Computed values

Ni2PdTe3 (No. 11)
functional: r²SCAN+rVV10
Re(ε) at 633 nm: -7.7
imaginary part of the dielectric function at 633 nm: 12